{"compound": "strontium-doped ZrO2, antipolar orthorhombic phase (Pbca), 3.12% of cation sites doped, 1.56% of oxygen sites vacant as compensation", "system": "epitaxially strained to the (001) plane of the polar phase at -3% biaxial strain, in its own lowest-energy orientation, single Zr31SrO63 SQS", "method": "r2SCAN+rVV10", "mean Bader charge of Sr [e]": 1.59, "mean Bader charge of Zr [e]": 2.68, "mean Bader charge of O [e]": -1.34}
{"compound": "amorphous HfO2 with 6.7 OH per nm², carrying the product of O-H* + Ru(EtCp)2 → O-Ru(EtCp)* + EtCpH", "system": "reaction Ru(EtCp)* + H2 → RuH(EtCp)* + H* (with that H on an atom that held the fragment), 1.19 nm² cell, gas at 10 Pa", "method": "transition-state theory on ωB97M-V//r2SCAN+rVV10", "remark": "not checked against measurements; one patch of a glass that a learned potential made; the adsorbed molecule has a nearly broken bond; the reference surface relaxed to a lower form; with estimated vibrations", "log10 of the rate constant of the reaction from the adsorbed state in s⁻¹ (250 °C)": 5.6}
{"compound": "amorphous InGaZnO4 (quenching rate = 3 K/ps) with one O atom replaced by N", "system": "O site, d(O–Ga) = 1.84, 1.86 Å and d(O–In) = 2.20 Å in the pristine structure, EF = E_CBM, chemical potentials from ½N2 and ½O2", "method": "HSE06", "remark": "a learned potential made the glass; not checked against measurements, and a related check on crystals missed; one site in one model", "formation energy (charge -1) [eV]": 3.41}
{"compound": "4H-CSi", "space_group": "P6_3mc", "system": "vacancy–N defect pair (V_{Si}–N_{C}), 4H polytype, charge -2, spin 1/2, on the hexagonal site of C and the quasi-cubic site of Si, about C1 symmetry, nucleus: C with 4 Si at 1.87 to 1.90 Å, 2.91 Å from the atom with the most spin", "method": "r2SCAN on HSE06 geometries", "remark": "in a test radical the isotropic part was over 25% off the all-electron value", "isotropic ¹³C hyperfine coupling a [MHz]": 18.9, "axial ¹³C hyperfine coupling b (A∥ = a + 2b) [MHz]": 4.35}
{"compound": "monoclinic (P21/c) ZrO2 with N on 3.12% of the anion sites and compensating vacancies on 1.56% of the O sites", "system": "stress-free, Zr32O61N2 cell", "method": "r2SCAN+rVV10", "mean Born effective charge of Zr [e]": 5.27, "mean Born effective charge of N [e]": -3.22, "mean Born effective charge of O [e]": -2.66}
{"compound": "AlMe2Cl adsorbed on hydroxylated tetragonal SrTiO3(001), SrO-ended, with 3.3 OH that bridge two Sr and 3.3 lattice OH per nm²", "system": "coverage 0.83 per nm², intact", "method": "RPBE-D3//r2SCAN+rVV10", "remark": "not checked against measurements; partly dissociated, with a bond stretched by over 18%; the real surface's reconstruction is left out; the surface is metastable, as it has a lower form", "adsorption energy (against half a free [AlMe2Cl]2 molecule) [eV]": -2.02}
{"compound": "the gas-phase reaction SiCl3(CH2CH2CH3) + Si(OOH)(OSiH3)3 → Si(OSiH3)3(OOSiCl2(CH2CH2CH3)) + HCl", "system": "second reactant: a molecular model of a hydroperoxide; surface modeled: silica", "method": "ωB97X-D3(BJ)", "Si-O distance (new bond in the first product) [Å]": 1.67, "Si-O Mayer bond order (new bond in the first product)": 1.06, "Hirshfeld charge on the Si at the reaction site in the first product [e]": 0.41, "H-Cl distance (new bond in the second product) [Å]": 1.28, "H-Cl Mayer bond order (new bond in the second product)": 0.99}
{"compound": "gaseous ZrCl2Br", "system": "name: bromodichlorozirconium", "method": "ωB97M-V without VV10//ωB97X-D3(BJ)", "remark": "not checked against measurements", "mean static electronic polarizability [Å³]": 13.8}
{"compound": "HCN adsorbed on Rh(211)", "method": "r2SCAN+rVV10//rev-vdW-DF2", "remark": "the same calculation in rev-vdW-DF2 missed its lab check; the slab's lower magnetic state isn't used", "adsorption energy (negative if bound) [eV]": -2.55, "formation energy (against CH4(g), NH3(g) and H2(g)) [eV]": 1.04}
{"compound": "ligand-exchange pathway from MoO2F2 + AlH(CH3)2 to MoH(O)2F + Al(CH3)2F in the gas phase", "method": "transition-state theory with Eckart tunneling on PW6B95-D3(BJ)//ωB97X-D3(BJ)", "remark": "not checked against measurements; in ωB97M-V at 300 °C it's limited by collisions, so only an upper bound; overstated, as the saddle lies below the reactants", "log10 of the rate constant in cm³ molecule⁻¹ s⁻¹ (100 °C, high-pressure limit)": -9.5, "log10 of the rate constant in cm³ molecule⁻¹ s⁻¹ (200 °C, high-pressure limit)": -9.4, "log10 of the rate constant in cm³ molecule⁻¹ s⁻¹ (300 °C, high-pressure limit)": -9.4, "log10 of the rate constant in cm³ molecule⁻¹ s⁻¹ (400 °C, high-pressure limit)": -9.3}
{"compound": "ion-pair production in the gas phase (e + RuI(CO)3 → Ru(CO)3⁺ + I⁻ + e)", "method": "PBE0-D3(BJ)//ωB97X-D3(BJ)", "remark": "not checked against measurements", "thermochemical threshold energy at 0 K [eV]": 7.07}
{"compound": "the reaction SiH3Cl* → SiH3* + Cl* on Ni/Si-terminated NiSi(111) precovered with 2.6 Si per nm²", "system": "1.16 nm² cell", "method": "optB88-vdW//rev-vdW-DF2", "remark": "the same calculation in rev-vdW-DF2 missed its lab check on clean surfaces' barriers; the path may rise further; only an estimate, as no saddle converged", "activation barrier from the adsorbed reactant [eV]": 0.58, "reverse activation barrier from the separately adsorbed products [eV]": 1.32, "energy of the transition state relative to the gas-phase reactant [eV]": 0.17}
{"compound": "the gas-phase ion-pair formation e⁻ + MoF2(NH2) → MoF2⁺ + NH2⁻ + e⁻", "method": "PBE0-D3(BJ)//ωB97X-D3(BJ)", "remark": "not checked against measurements", "thermochemical threshold energy at 0 K [eV]": 11.95}
{"compound": "monoclinic Hf0.5Zr0.5O2, space group P21/c", "system": "epitaxially strained to the (011) plane of the polar phase at -3% biaxial strain, in its own lowest-energy orientation, single Hf16Zr16O64 SQS", "method": "r²SCAN", "remark": "not checked against measurements", "mean static permittivity (at fixed strain)": 20.0, "static permittivity normal to the film (at fixed strain, with its long axis at about 45° to the film's normal, its twofold axis in the film's plane and the normal within its acute angle)": 18.2, "mean optical permittivity": 4.69, "lowest principal static permittivity (at fixed strain)": 16.1, "middle principal static permittivity (at fixed strain)": 20.1, "highest principal static permittivity (at fixed strain)": 24.0}
{"compound": "O adatom on free-standing monolayer GaSe", "method": "rev-vdW-DF2", "remark": "the same atoms are lower as another defect; not checked against measurements", "binding energy of the free neutral atom to the sheet (positive if bound) [eV]": 3.39}
{"compound": "bare Mo(110) surface", "system": "(tert-butylimido)tris(dimethylamido)tantalum adsorbed, surface cell area 1.12 nm², p = 10 Pa", "method": "transition-state theory on rev-vdW-DF2//r2SCAN+rVV10", "remark": "this method missed its lab check on desorption", "log10 of the equilibrium fractional coverage by the intact molecule, ignoring reactions (250 °C)": 0.0}